DFT results

c-silicon, Au–H defect pair (Au_Si–H_i), charge +1, spin 1/2, about C1 symmetry, nucleus: Si with 4 Si at 2.35 to 2.36 Å, 3.8 Å from the atom with the most spin by PBEsol on HSE06 geometries -> net spin on the atom (in its Voronoi cell) 0.030 electrons